When SnSO4 (space group Pnma) (scheme: MBD-FI, parts: layers) is calculated with HSE06 without dispersion (on r²SCAN+rVV10's structures), the exfoliation energy in HSE06 without a dispersion term is 15.9 meV/Å².